Calculated properties

Crystal & Symmetry & System & Theory & Remark & Result & lab value \\
\hline
In2BiSe & I41/amd & - & r2SCAN+rVV10 & - & elongation of the equilibrium shape 1; flatness of the equilibrium shape 1.1; share of the equilibrium shape on its main form of face 26 %; mean surface energy of the equilibrium shape 0.486 J/m²; formation energy of a 5 nm particle -0.197 eV per atom; sphericity of the equilibrium shape 0.94 & - \\
Zr$_{4}$MgN$_{5}$ & I4/m & interstitial hydrogen atom & r2SCAN meta-GGA & - & binding energy of one added H atom -1.54 eV; volume that one added H atom takes up 3.3 Å³; change of the cell's net moment with one H atom added 0.00 μB & - \\
Ag3CuS2 & I41/a & - & a calculation of effective masses (r2SCAN on HSE06's structure, without spin-orbit coupling) & - & distance from the electrons' edge to the other spin's 0.00 eV; electrons' distance to the next band at their edge 0.26 eV; holes' least distance to the next band, among the states near their edge 0.00 eV; hole mass in the lightest direction 1.39 mₑ; hole mass in the heaviest direction 1.62 mₑ; distance from the holes' edge to the other spin's 0.00 eV & - \\
NiTa & Cmcm & - & r2SCAN meta-GGA & - & shear modulus 67 GPa; Young's modulus 184 GPa & - \\
LaTi2Ir2 & I4/mmm & (001) surface & r2SCAN meta-GGA & - & surface energy 1.52 J/m² & - \\
HgAg$_{2}$GeSe$_{4}$ & I-42m & - & r2SCAN+rVV10 & - & energy of formation -0.22 eV per atom & - \\
Nb$_{2}$O$_{3}$ & C2/c & (100) facet & r2SCAN meta-GGA & - & work function 4.09 eV & - \\
Na$_{2}$SiTeO$_{6}$ & R3 & - & HSE06 hybrid DFT & - & net moment 0.00 μB per atom & - \\
HfMnAs & Pnma & (210) surface & r2SCAN meta-GGA & - & adsorption energy of CO by r2SCAN -1.96 eV; adsorption energy of C by r2SCAN 2.11 eV; adsorption energy of C less that of CO by r2SCAN 4.07 eV & - \\
NbPt6Cd & P4/mmm & neutral Nb vacancy, Nb-rich & r2SCAN meta-GGA & - & defect formation energy 4.01 eV & - \\
GaTi$_{3}$C & Cmcm & (150) facet & r2SCAN meta-GGA & - & work function 3.76 eV & - \\
Ti$_{8}$C$_{2}$N$_{3}$ & C2/m & - & r2SCAN meta-GGA & - & density 4.84 g/cm³; energy above competing phases 30 meV/atom; cohesive energy 6.48 eV/atom; states at Fermi level 0.51 per eV per atom & - \\
ZnCd$_{4}$Te$_{5}$ & I-4 & - & HSE06 hybrid DFT & - & calculated band gap 1.69 eV & Cd0.8Zn0.2Te (alloy, F-43m): optical gap = 1.57 eV (300 K, transmission cut-on energy, optical transmission) \\
As2Te2Se & R-3m & - & G0W0 from r2SCAN (with r2SCAN's spin-orbit coupling added) & - & calculated least direct gap by G0W0 with spin-orbit coupling 0.60 eV; calculated excess of the least direct gap over the band gap by G0W0 with spin-orbit coupling 0.07 eV & - \\
ReAl$_{8}$Cd$_{15}$Ag$_{8}$O$_{32}$ & P1 & - & r2SCAN meta-GGA & the magnetic order is undecided & largest atomic moment 1.30 μB; magnetisation 0.04 T; lead of parallel spins over the best other order 0.0 meV per magnetic atom & - \\
Cd$_{5}$Se$_{4}$S & R3m & - & r2SCAN+rVV10 & - & density 5.46 g/cm³; energy above competing phases 5 meV/atom; cohesive energy 2.79 eV/atom & - \\